[PBE] MnWF6 (R-3), +1.6% biaxial strain parallel to (0001), zero out-of-plane strain: magnetic moment = 0.38 μB/atom
[PBE] TiMoAl4 (F222): magnetic moment = 0.16 μB/atom
[PBE] ZnCr2O2Se2 (Cm), FM: magnetic moment = 0.86 μB/atom
[r2SCAN+rVV10] Co2WReO8 (P2) (remark: doubtful): magnetic moment = 0.42 μB/atom